Calculated properties

ZnBa2H6 in P-3m1, #164 (biaxially strained by +2.4% in the (0001) plane) was studied in r2SCAN meta-GGA, where its a equals 5.655 Å, its c-axis lattice parameter equals 4.510 Å, its density ρ equals 4.602 g/cm3, its mean NN distance equals 2.059 Å, its d_min(Ba–first shell) equals 2.732 Å and its longest center-to-vertex distance in the Ba coordination polyhedron equals 2.896 Å.
HgBa2O2Br2 in C2/m, #12 was studied in HSE06 hybrid DFT, where its a equals 12.19 Å, its unit-cell parameter b equals 4.294 Å, its c-axis lattice parameter equals 8.415 Å, its density ρ equals 5.904 g/cm3, its mean NN distance equals 2.577 Å and its ∠(a, c) of the conventional cell equals 121.6 °.
Pt2Si in I4/mmm (+2% uniaxial strain along [001]) was studied in r2SCAN meta-GGA, where its a equals 3.920 Å, its c-axis lattice parameter equals 6.079 Å, its density ρ equals 14.87 g/cm3, its mean NN distance equals 2.480 Å, its d_min(Pt–first shell) equals 2.480 Å and its longest center-to-vertex distance in the Pt coordination polyhedron equals 3.040 Å. Measurements on unstrained Pt2Si (α, ZrH2 type, I4/mmm) find a = 3.933, c = 5.91 Å (at 34 at.% Si) and a density of 15.196 g/cm³ (at 34 at.% Si, X-ray density).
Au3Ta in P-6m2, #187 was studied in r2SCAN meta-GGA, where its a equals 2.943 Å, its c-axis lattice parameter equals 9.414 Å, its density ρ equals 18.16 g/cm3 and its mean NN distance equals 2.866 Å.
AgAuCl6 in R-3, #148 (biaxially strained by -1.5% in the (0001) plane) was studied in HSE06 hybrid DFT, where its a equals 6.293 Å, its c-axis lattice parameter equals 17.42 Å, its density ρ equals 4.316 g/cm3, its mean NN distance equals 2.385 Å, its d_min(Ag–first shell) equals 2.725 Å and its longest center-to-vertex distance in the Ag coordination polyhedron equals 2.725 Å.
ZnBe2Se3 in Cc, #9 was studied in r2SCAN meta-GGA, where its a equals 6.516 Å, its unit-cell parameter b equals 11.32 Å, its c-axis lattice parameter equals 6.504 Å, its density ρ equals 4.693 g/cm3, its mean NN distance equals 2.265 Å and its ∠(a, c) of the conventional cell equals 109.1 °.
Within r2SCAN meta-GGA, SnHgAgCuS4 in I-4, #82 is found to have an a of 5.737 Å, a c-axis lattice parameter of 11.15 Å, a density ρ of 5.604 g/cm3, a mean NN distance of 2.378 Å, a d_min(Sn–first shell) of 2.439 Å and a longest center-to-vertex distance in the Sn coordination polyhedron of 2.439 Å.
Within r2SCAN meta-GGA, Ba3Hf2PbO9 in P-3m1 is found to have an a of 5.953 Å, a c-axis lattice parameter of 7.295 Å, a density ρ of 8.307 g/cm3 and a mean NN distance of 2.261 Å.
Within r2SCAN meta-GGA, Ti2Ge5C7 in R3m, #160 (biaxially strained by +2.4% in the (0001) plane) is found to have an a of 3.338 Å, a c-axis lattice parameter of 55.58 Å, a density ρ of 5.042 g/cm3, a mean NN distance of 2.001 Å, a d_min(C–first shell) of 1.963 Å and a longest center-to-vertex distance in the C coordination polyhedron of 2.061 Å.
Cd2Pt4Y3Ca in C2, #5 was studied in r2SCAN meta-GGA, where its a equals 7.417 Å, its unit-cell parameter b equals 8.227 Å, its c-axis lattice parameter equals 7.414 Å, its density ρ equals 9.976 g/cm3, its mean NN distance equals 2.792 Å and its ∠(a, c) of the conventional cell equals 105.1 °.
Pb2TeCl2 in C2/m, #12 was studied in r2SCAN+rVV10, where its a equals 7.761 Å, its unit-cell parameter b equals 4.484 Å, its c-axis lattice parameter equals 9.498 Å, its density ρ equals 6.400 g/cm3, its mean NN distance equals 2.984 Å and its Cl–neighbour distance averaged over the 3 closest atoms equals 2.921 Å.
Within r2SCAN meta-GGA, SnInAg in Pmc2_1, #26 is found to have an a of 3.025 Å, a unit-cell parameter b of 6.758 Å, a c-axis lattice parameter of 6.827 Å, a density ρ of 8.124 g/cm3 and a mean NN distance of 2.947 Å.